crystal & symmetry & case & functional & remark & result \\
\hline
Ti$_{4}$AgC$_{3}$ & P6$_{3}$/mmc, hexagonal & - & DFT-PBEsol & - & formation enthalpy -0.75 eV per atom \\
CrCo2Ga & Fm-3m & Ge substituting for Ga, 1 in 8 & DFT (LDA) & - & density of states within about 0.4 eV of the Fermi energy 1.054 states/eV per atom; spin polarisation near the Fermi level 72.36 %; net spin magnetization integrated over the cell 25.11 μB; largest local spin magnetic moment μ$_{spin}$ 1.575 μB \\
Rb$_{2}$TiCl$_{4}$Br$_{2}$ & I4/mmm, tetragonal & - & DFT-PBEsol & - & cell volume per atom 28.6 Å³/atom \\
UOs$_{3}$B$_{2}$ & P6/mmm, hexagonal & neutral Os vacancy defect ($\mathrm{v_{Os}}$), 36-site supercell & DFT (r2SCAN) & - & density of states within about 0.4 eV of the Fermi energy 0.572 states/eV per atom; spin polarisation near the Fermi level 25.52 %; net spin magnetization integrated over the cell 7.416 μB; largest local spin magnetic moment μ$_{spin}$ 1.544 μB \\
CaSb (10-10) & P6$_{3}$/mmc, hexagonal & 8.2-Å-thick slab & HISS & - & computed lowest direct bandgap 1.202 eV \\
La$_{2}$Ti$_{13}$Se$_{12}$ & P1, triclinic & middle dopant pair & DFT (r2SCAN) & - & density of states within about 0.4 eV of the Fermi energy 0.719 states/eV per atom; pair interaction energy (negative = attractive) -1.398 eV \\
InSbCl$_{6}$ & P312, trigonal & neutral Sb self-interstitial ($\mathrm{Sb_{i}}$), 24-site supercell & mBEEF & doubtful & net spin magnetization integrated over the cell 0.333 μB; largest local spin magnetic moment μ$_{spin}$ 0.062 μB \\
SrAgCrSe$_{3}$ & P2$_{1}$/m, monoclinic & Br-on-Se substitution ($\mathrm{Br_{Se}}$) (next to 3 Ag and 1 Cr), 8.33% Br doping & DFT-PBEsol & doubtful: the moment doesn't fit the electron count, so bands are partly filled on this k-mesh & net spin magnetization integrated over the cell 12.78 μB; largest local spin magnetic moment μ$_{spin}$ 3.240 μB \\
Ni$_{2}$CuAg$_{5}$Al$_{2}$ & Pm, monoclinic & - & DFT (r2SCAN) & - & magnetic moment per atom 0.09 μ_B/atom \\
HfZr$_{2}$Zn$_{3}$ & P4/mmm, tetragonal & neutral Zr vacancy defect ($\mathrm{v_{Zr}}$), 24-site supercell & DFT-PBEsol & - & density of states within about 0.4 eV of the Fermi energy 0.774 states/eV per atom \\
MnPdS2 & R-3m & (11-20) surface, 4.7 Å film & DFT-PBEsol & - & workfunction 5.16 eV \\
La3InO6 & Cmc21 & Fe substituting for In, 1 in 4 & DFT (r2SCAN) & - & net spin magnetization integrated over the cell 5 μB; largest local spin magnetic moment μ$_{spin}$ 3.778 μB \\